First-principles data

one-shot HSE06 on r2SCAN+rVV10 orbitals and geometries gives an unsupported 6-cation-layer Hf$_{0.5}$Zr$_{0.5}$O$_2$ (101) slab cleaved from the tetragonal P42/nmc phase (Miller indices referred to a 3.6 × 3.6 × 5.2 Å cell, Hf and Zr alternating plane by plane, unpassivated, 2 Dy on Hf sites and 1 O vacancy per 45 Å² surface cell, dopants in the central layers) (remark: not checked against measurements; the doped film is only metastable; the k-mesh can miss a band edge; 4f levels left out) an ionization energy of the surface with the higher vacuum level of 7.89 eV, an IE (lower-E$_{vac}$ face) of 7.42 eV, an electron affinity χ on the side with the higher vacuum level of 2.54 eV, an electron affinity E$_{ea}$ of the termination with the lower vacuum energy of 2.07 eV and a computed band gap E$_g$ (counting any surface states) of 5.3 eV.
transition-state theory with Eckart tunneling on ωB97M-V//ωB97X-D3(BJ) predicts that the reaction of SnH$_3$(CH$_3$) with H$_2$ to form SnH$_4$ and CH$_4$ in the gas phase (remark: this method missed its lab check on rates) has a log₁₀[k$_∞$(100 °C)/(cm³ molec⁻¹ s⁻¹)] of -49.7, a log₁₀[k$_∞$(200 °C)/(cm³ molec⁻¹ s⁻¹)] of -42.9, a log₁₀[k$_∞$(300 °C)/(cm³ molec⁻¹ s⁻¹)] of -37.7 and a log₁₀[k$_∞$(400 °C)/(cm³ molec⁻¹ s⁻¹)] of -33.9.
HSE gives Te on S's site in stibnite Sb2S3 (Pnma) (on the 4c site with 3 Sb neighbours at a mean 2.63 Å) (remark: this charge state isn't settled) a d$_{NN}$(Te–S) at q = +2 of 2.46 Å, a Te displacement from the ideal lattice site, charge state +2 of 0.56 Å, a d$_{NN}$(Te–Sb) at q = 0 of 2.81 Å, a Te displacement from the ideal lattice site, charge state 0 of 0.31 Å, a d$_{NN}$(Te–Sb) at q = -2 of 2.84 Å and a Te displacement from the ideal lattice site, charge state -2 of 0.34 Å.
r2SCAN molecular dynamics predicts that the recoil ejection of Ti from the surface of clean TiN(100) after replacing N with 3 Cl at 2.8 nm⁻² (Ti launched straight out along the surface normal, E$_{recoil}$ = 9.7 eV, 1×Ti-N + 4×Ti-Cl bonds, 0.48 Å under the highest atom, A = 0.71 nm², T = 0 K, one run) has an outward normal displacement of Ti at t = 8.67 fs of 0.53 Å, an outward normal displacement of Ti at t = 18.09 fs of 1.07 Å, an outward normal displacement of Ti at t = 26.35 fs of 1.51 Å, an outward normal displacement of Ti at t = 37.24 fs of 2.05 Å, an outward normal displacement of Ti at t = 50.48 fs of 2.58 Å and an outward normal displacement of Ti at t = 64.02 fs of 3.01 Å.
LC-ωPBE-D3(BJ)/SMD//B3LYP-D4 gives the aqueous cleavage of the Si-O bond of Si(OH)2F-OH by two HF (microsolvated by 3 additional H2O, c(preassociated etchant) = 1 mol/L, associative path) (remark: this method missed its lab check) a free energy of the pre-reaction complex with respect to the isolated reactants at 25 °C of 20.4 kJ/mol, a ΔG$_{TS1}$ vs. isolated reactants (Si–F bond making plus 4 H transfers, T = 25 °C) of 46.7 kJ/mol, a G$_{rel}$ of the intermediate (adduct, 25 °C, separated reactants as reference) of 17.9 kJ/mol, a G(TS2) − G(separated reactants) for the Si–O bond-breaking step at 25 °C of 32.5 kJ/mol and a Gibbs free energy change from the separated reactants to the product complex at 25 °C of -2.1 kJ/mol.
r2SCAN molecular dynamics predicts that the recoil ejection of GeHCl2 from the surface of initially bare Ge(100), with buckled dimers (p(2×2)), then modified (added HCl: 6.3 per nm²) (kick along the outward normal to the group GeHCl2 as a whole, which has 1 Ge-Ge bond to the surface and whose Ge lies 1.80 Å below the highest atom, 1.28 nm² cell at 0 K, one trajectory after a recoil of 3.146 eV) has an upward displacement of the GeHCl$_2$ after 27.19 fs of 0.540 Å, an upward displacement of the GeHCl$_2$ after 55.79 fs of 1.03 Å, an upward displacement of the GeHCl$_2$ after 90.99 fs of 1.53 Å, an upward displacement of the GeHCl$_2$ after 139.39 fs of 2.01 Å and an upward displacement of the GeHCl$_2$ after 229.59 fs of 2.50 Å.
HSE predicts that F on O's site in amorphous In-Ga-Zn oxide (In:Ga:Zn = 3:2:1) (at an O site originally bonded to Zn at 2.01 Å, In at 2.04 Å, In at 2.10 Å) (remark: a learned potential made the glass; not checked against measurements; one site in one model) has a Fermi level, counted upwards from the conduction band minimum, at which the ion takes two electrons and parts into a neutral O vacancy and a distant ion (charge +1) of 0.59 eV.
r²SCAN predicts that an O atom (bonded to 3 In and 1 Ga; to 2 In and 1 Ga without the defect; 2.65 Å from the defect) at an O vacancy holding one H (charge -1; as H on metal; the missing O was bonded to 1 In and 2 Ga; nearest metals In at 1.7 Å, Ga at 1.9 Å, Ga at 2.4 Å, In at 3.2 Å and Ga at 3.4 Å) in amorphous In-Ga oxide (In:Ga = 2:1) (remark: not checked against measurements; a learned potential made the glass; it may ionize in a larger cell; metals trap two of the electrons, and in HSE06 such forms are almost never as stable as charge +1; without the cell's charged background, about 0.2 eV higher per unit of positive charge; with the core hole its sign may differ) has an initial-state O 1s core-level shift (CLS) from the mean O binding energy in the defect-free film of 0.11 eV and an O 1s BE shift (initial state only, same atom, defective minus pristine) of 0.07 eV.
PBE0-D3(BJ)//ωB97X-D3(BJ) gives the gas-phase protolysis Pt(CH3)2(cod) + H2O2 → Pt(CH3)(OOH)(cod) + CH4 (cod: 1,5-cyclooctadiene) (remark: the same calculation in ωB97M-V missed its lab check on transition metals' reaction enthalpies) an enthalpy change from reactants to products at 298 K of -48.5 kJ/mol.
rev-vdW-DF2 predicts that the elementary step H$_2$* → 2 H* on the Al-terminated (110) surface of Al$_3$Ti bearing 11.4 preadsorbed Cl per nm² (in-plane cell area 1.4 nm²) (remark: not checked against measurements; the surface itself rearranges; an adsorbed state may be short-lived; the layer rearranges into a lower form than its reference; the layer has a lower arrangement that the search missed; may include a further rebuilding of the surface) has a reaction energy E$_{rxn}$, non-interacting separate adsorbates of -0.49 eV.
r²SCAN gives an O atom (bonded to 1 In, 1 Ga and 2 Zn; 3.26 Å from the defect) at interstitial H (charge +1; as a hydroxyl; nearest metals Ga at 2.3 Å, In at 2.5 Å, Ga at 2.8 Å, In at 2.9 Å and Zn at 3.0 Å) in a-In–Ga–Zn–O with cation ratio In:Ga:Zn = 5:1:3 (remark: such values missed their lab check; a learned potential made the glass; includes a lasting rearrangement of the glass) a ¹⁷O QCC (C_Q) of -2.58 MHz and an EFG tensor asymmetry of 0.79.
binary-encounter-Bethe (BEB) theory on G0W0 levels//ωB97X-D3(BJ) predicts that gaseous VBr (name: vanadium monobromide) (remark: not checked against measurements) has a Maxwellian electron-impact ionization rate coefficient at T$_e$ = 2 eV of 7.7e-16 m³/s, a Maxwellian electron-impact ionization rate coefficient at T$_e$ = 3 eV of 4.6e-15 m³/s, a Maxwellian electron-impact ionization rate coefficient at T$_e$ = 5 eV of 2.2e-14 m³/s and a Maxwellian electron-impact ionization rate coefficient at T$_e$ = 10 eV of 8.8e-14 m³/s.
r2SCAN+rVV10 with HSE06 band edges predicts that lead on the hafnium site in 1T-hafnium disulphide (P$\bar{3}$m1, No. 164) (at the chemical-potential limit giving the lowest formation energy, Δμ(Pb) = -1.27 eV, Δμ(Hf) = -5.1 eV (elemental references)) (remark: not converged with the cell's size; not checked against measurements) has an E$_{form}$ at the VBM (q = +2) of 2.89 eV.
PBEsol on HSE06 geometries predicts that a defect pair of zinc on the aluminum site and gallium on the aluminum site in corundum (aluminium oxide) (charge 0, spin 1/2, about C1 symmetry, nucleus: Zn with 5 O at 1.91 to 2.16 Å, part of the defect, 2.26 Å from the atom with the most spin) (remark: HSE06, which gave the structure, may spread the hole too far) has a C$_Q$(⁶⁷Zn) of 27.4 MHz and a Voronoi spin population of the atom of 0.097 electrons.
rev-vdW-DF2 gives H$_2$O$_2$ on Ir(111) with 9.7 preadsorbed O atoms per nm² (in-plane cell area 1.03 nm²) (remark: the layer rearranges into a higher form than its reference, and a lower one may exist; the search may have missed a lower arrangement of the layer) a shortest O–Ir bond length between adsorbate and surface of 2.24 Å, a r(O–H) within the adsorbate of 0.99 Å and an O-O bond length of the adsorbed species of 1.47 Å.
binary-encounter-Bethe (BEB) theory on G0W0 levels//ωB97X-D3(BJ) gives gaseous Hf(NMe2)2(OMe) (name: bis(dimethylamido)(methoxo)hafnium) (remark: not checked against measurements) a maximum total electron ionization cross section σ$_{max}$ of 28.2 Å² and an electron energy at the peak of the ionisation cross section of 72 eV.
r2SCAN ΔSCF on r2SCAN+rVV10 geometries predicts that a Cl atom (bonded to B, and to 2 Cu of the surface) of intact adsorbed BCl3 on clean Cu(100) surface (adsorbate coverage of 0.99 per nm²) (remark: not checked against measurements) has a ΔBE(Cl 2p3/2) vs. Cl bonded to B in BCl$_3$(g) (adsorbate-free surface work function Φ added) of -2.80 eV, a Cl 2p3/2 BE shift, initial-state part (adsorbate-free surface WF added, reference: Cl bonded to B in gas-phase BCl$_3$) of 0.34 eV and a Cl 2p3/2 BE shift due to final-state effects, referenced to Cl bound to B in BCl$_3$ vapor (WF of the adsorbate-free surface added to the BE) of -3.14 eV.
r²SCAN gives a defect pair of a beryllium monovacancy and calcium on the beryllium site in wurtzite beryllia (in the lowest-lying minimum on its diffusion path) (remark: a rival form or path lies close; not checked against measurements) a lowest diagonal component of the elastic dipole tensor in its principal axes, for charge state -2 and a Fermi level at the valence band edge (positive if it swells the crystal) of 15.6 eV, a middle principal elastic dipole moment at charge -2, Fermi level at VBM (sign convention: positive expands the crystal) of 30.4 eV and a P$_1$ in the -2 charge state for E$_F$ = E$_v$ (elastic dipole principal values ordered P$_1$ ≥ P$_2$ ≥ P$_3$, positive for dilatation of the crystal) of 37.1 eV.
r2SCAN+rVV10//rev-vdW-DF2 predicts that the reaction TaBr5* → TaBr4* + Br* on Si-terminated TaSi2(10-12) precovered with 6.5 CH3 per nm² (1.53 nm² cell) (remark: the same calculation in rev-vdW-DF2 missed its lab check on clean surfaces' barriers; the surface itself rearranges; the saddle has no imaginary mode on a rigid slab; the layer rearranges into a higher form than its reference, and a lower one may exist; getting through the layer probably has a higher barrier) has a forward barrier E$_a$,fwd, referenced to the adsorbed reactant of 0.41 eV.
r²SCAN gives wurtzite ZnO doped with Al (4.17% of cation sites), charge-compensated by cation vacancies (2.08% of cation sites) (zero stress, single Zn$_{45}$Al$_2$O$_{48}$ SQS, homogeneous polarization switching via the nonpolar h-BN-like phase) (remark: not checked against measurements) an energy barrier for polarization reversal of 105.0 meV per formula unit and an E$_{reversed}$ − E$_{initial}$ (dopants fixed in place) of 0.2 meV per formula unit.
DD-r2SCAN predicts that a defect pair of an indium monovacancy and gallium on the indium site in bixbyite indium sesquioxide (Ia$\bar{3}$, No. 206) (6-fold O-coordinated In site (mean distance 2.19 Å) and 6-fold O-coordinated In site (mean distance 2.19 Å), total magnetic moment 0 μB for q = -1 and 1 μB for q = -2, metastable configuration for q = -1) (remark: one charge is never the lowest (negative U)) has a (-2/-1) defect level above the top of the valence band of 2.47 eV and a (-2/-1) defect level below the bottom of the conduction band of 1.05 eV.
PBEsol on HSE06 geometries gives a defect pair of the chromium interstitial and gallium on a lattice site in diamond cubic silicon (charge 0, spin 5/2, about C3v symmetry, nucleus: Ga with 4 Si at 2.33 to 2.47 Å and 1 Cr at 2.51 Å, part of the defect, 2.51 Å from the atom with the most spin) a Voronoi spin population of the atom of 0.087 electrons.
r2SCAN+rVV10//rev-vdW-DF2 predicts that the reaction C2H5* → C2H4* + H* on Si-terminated Mo5Si3(110) (remark: the same calculation in rev-vdW-DF2 missed its lab check) has a forward barrier E$_a$,fwd, referenced to the adsorbed reactant of 1.22 eV.
rev-vdW-DF2 predicts that the band of the rock of CH3 bonded to Si (mixed with the rock of CH3 bonded to Si and W; the lower in wavenumber of 2 such; one mode per cell) at the reacting site after the step SiMe3(NMe2) → SiMe3* + NMe2* on clean W(110) surface (in-plane cell area of 1.1 nm²) (remark: such values missed their lab check in r2SCAN+rVV10; the product may have lower forms) has a vibrational frequency in the harmonic approximation of 709 cm⁻¹.